{"compound": "Cd2AsPTe6", "space_group": "Cm", "method": "PBE+D3(BJ)", "remark": "doubtful: the cell and its end members may not have kept one structure", "mixing energy relative to CdPTe3 and CdAsTe3 in the C2/m structure [meV per atom]": 2.556}